defect complex of an oxygen vacancy and an added hydrogen atom near the a-La2O3/a-SiO2 heterointerface, 3.1 Å into the amorphous La2O3 from interface 1
functional: hybrid DFT (HSE06)
remark: one site in one model; the passivant doesn't stay bonded at the defect; includes a wider rearrangement of the stack; this method missed its lab check
E(+3/+1) − E_V, with E_V of amorphous La2O3: 3.06 eV